Crystal & Symmetry & experiment & Method & Result \\
\hline
layered perovskite distrontium iridium tetroxide & - & saturation moment per atom = 0.02 μB (weak ferromagnetic net moment from canted spins) & r²SCAN & magnetisation μ$_{0M}$ 0.12 T; spin polarization at the Fermi level -79 % \\
Ba2VO4 & P21/c & - & r²SCAN+U & magnetisation μ$_{0M}$ 0.096 T \\
monoclinic MnV$_2$Se$_2$S$_2$ & C2/m & - & r²SCAN & magnetisation μ$_{0M}$ 0.090 T \\
orthorhombic Sr$_4$Ti$_4$O$_{11}$ & Pmm2 & - & r²SCAN+U & magnetisation μ$_{0M}$ 0.094 T; spin polarization at the Fermi level 84 % \\
monoclinic V$_3$Te$_4$ & C2/m & - & r²SCAN & magnetisation μ$_{0M}$ 0.48 T; spin polarization at the Fermi level 98 % \\
Sr5BiNi2O10 & I4/mmm & - & r²SCAN & magnetisation μ$_{0M}$ 0.047 T; spin polarization at the Fermi level 100 % \\
ScTiCoNi & F-43m & - & r²SCAN & magnetisation μ$_{0M}$ 0.31 T; spin polarization at the Fermi level -17 % \\
InW3O9 & P6mm & - & r²SCAN+U & magnetisation μ$_{0M}$ 0.023 T; spin polarization at the Fermi level 8 % \\